Calculated properties

## orthorhombic WNiBe [Ama2]
r2SCAN results
magnetic moment: 0.0 μB per atom

## V3Ni2Si [Fd-3m]
r2SCAN results
magnetic moment: 0.8 μB per atom

## tetragonal HfZrNi<sub>2</sub>Ge<sub>2</sub> [P-4m2]
r2SCAN results
magnetic moment: 0.0 μB per atom

## tetragonal Th<sub>5</sub>Au<sub>2</sub>Bi [I4/mcm]
r2SCAN+rVV10 results
magnetic moment: 0.1 μB per atom

## triclinic Ni<sub>8</sub>GeSi<sub>7</sub> [P-1]
r2SCAN results
magnetic moment: 0.0 μB per atom

## hexagonal Sc<sub>2</sub>CoAl<sub>3</sub> [P6<sub>3</sub>/mmc]
r2SCAN results
magnetic moment: 0.0 μB per atom

## orthorhombic Hf<sub>2</sub>N<sub>2</sub>Po [Immm]
HSE06 results
magnetic moment: 0.0 μB per atom

## monoclinic Mg<sub>13</sub>BeSn<sub>13</sub>SiP<sub>28</sub> [C2]
r2SCANh results
magnetic moment: 0.0 μB per atom

## monoclinic K<sub>2</sub>Sc<sub>4</sub>SnS<sub>8</sub> [C2/m]
r2SCAN+rVV10 results
magnetic moment: 0.0 μB per atom

## rhombohedral CuHfNSe [R-3m]
HSE06 results
magnetic moment: 0.0 μB per atom

## CsBe3Si5P9 [P2221]
r2SCAN+rVV10 results
magnetic moment: 0.0 μB per atom

## triclinic Sr<sub>3</sub>Ge<sub>2</sub>As<sub>4</sub> [P-1]
PBEsol results
magnetic moment: 0.0 μB per atom

## hexagonal Ni<sub>3</sub>GaSn<sub>2</sub> [P6/mmm]
r2SCAN results
magnetic moment: 0.0 μB per atom

## tetragonal Ba<sub>16</sub>Sr<sub>7</sub>PtU<sub>8</sub>O<sub>48</sub> [I4/m]
r2SCAN results
magnetic moment: 0.0 μB per atom

## tetragonal Mg<sub>3</sub>Hf<sub>4</sub>ZrN<sub>8</sub> [P-4m2]
revTPSS results
magnetic moment: 0.0 μB per atom

## rhombohedral Ba<sub>7</sub>Ta<sub>6</sub>O<sub>21</sub> [R-3m]
r2SCAN+rVV10 results
magnetic moment: 0.0 μB per atom